Formula  Symmetry  System  Theory  Remark  Result
bare TiN(100)  -  ordered monolayer of C6H6O (R-OH → RO* + ½ H2, R = phenyl)  rev-vdW-DF2  not checked against measurements; a small difference, which magnifies errors  ΔE per added molecule (3.74 → 4.48 molecules/nm², ΔE < 0 favorable) -1.4 eV
non-crystalline Ga-Zn oxide of metal composition Ga:Zn = 1:1  -  O atom (bonded to 1 Ga and 2 Zn; 3.24 Å from the defect) at an O vacancy (charge +2; the missing O was bonded to 2 Ga and 1 Zn; nearest metals Ga at 2.0 Å, Ga at 2.1 Å, Zn at 2.1 Å, Ga at 2.2 Å and Ga at 3.2 Å)  HSE06 on r²SCAN geometries  such values missed their lab check; a learned potential made the glass; includes a lasting rearrangement of the glass  ¹⁷O quadrupole coupling constant (C_Q) 6.01 MHz
transition state for the gas-phase ligand-exchange reaction TaF5 + GeH4 → TaHF4 + GeH3F  -  reaction path with spin multiplicity 1  ωB97X-D3(BJ)  -  Ta···F separation in the bond undergoing cleavage 2.05 Å; MBO of the breaking Ta–F bond 0.53; Ge···H separation in the bond undergoing cleavage 1.86 Å; MBO of the breaking Ge–H bond 0.37; r(Ta–H) for the bond being formed 1.88 Å; forming-bond Ta-H Mayer BO 0.55
β-Si3N4(10-10) with a mixed termination of 4.5 NH2 nm⁻² and 4.5 NH nm⁻²  -  etch step (*N)2SiF2 + H2O(g) → (*N)SiF2(OH) + *NH (H2O breaking the Si-N back bond; once the site has reacted with 1 HF), A_cell = 1.32 nm²  transition-state theory on r²SCAN+rVV10  this method missed its lab check on barriers; a lower path may exist  base-10 logarithm of the reaction rate in s⁻¹ per unoccupied site, starting from the gaseous reactant at 1 Torr and 250 °C -9.8; base-10 logarithm of the reaction rate in s⁻¹ per unoccupied site, starting from the gaseous reactant at 1 Torr and 600 °C -5.1; log10(k/s⁻¹) for barrier crossing from the adsorbed state at 25 °C -19.4; log10(k/s⁻¹) for barrier crossing from the adsorbed state at 250 °C -6.1; log10(k/s⁻¹) for barrier crossing from the adsorbed state at 600 °C 1.0
pristine (010) facet of β-phase Ga2O3  -  etch step *Ga + *OH + HF(g) → *Ga-F + H2O(g) (HF turning OH into H2O; once the site has reacted with 1 HF), A_cell = 1.37 nm²  rev-vdW-DF2//r²SCAN+rVV10  not checked against measurements; the surface is metastable, as it has a lower form  adsorption energy of the pre-reaction complex (negative if exothermic) -0.31 eV; E_rxn (non-interacting products minus non-interacting reactants) 0.42 eV; ΔE (separated reactants → adsorbed products) -1.14 eV
pristine (001) facet of monoclinic-phase ZrO2  -  ordered monolayer of the amine C4H11N (R-NH2 → RNH2*, R = butyl)  BEEF-vdW on rev-vdW-DF2 geometries  this kind of calculation missed its lab check; at one density or more, includes a rearrangement of the surface  coverage Γ with the lowest energy per adsorbed molecule (2.48 or 3.73) 2.48 molecules/nm²
(001)-oriented polar orthorhombic ZrO2 (space group Pca2_1) between short-circuited (110)-oriented aluminum electrodes  -  8 cation layers thick, fcc Al strained to match the film, abrupt interfaces, single domain, polarization referenced to cubic fluorite  r²SCAN+rVV10  not checked against measurements  minor principal strain imposed on the electrode to fit the film (positive in tension) -6.5 %; algebraically larger principal strain of the electrode made commensurate with the film (compression negative) -4.8 %
zinc-blende ZnSe  F-43m  vacancy of Se, in its lowest form at each charge  r2SCAN  not checked against measurements  diagonal component of the isotropic elastic dipole tensor, P_11 = P_22 = P_33 (charge state +2, E_F at VBM, positive for lattice expansion) 9.8 eV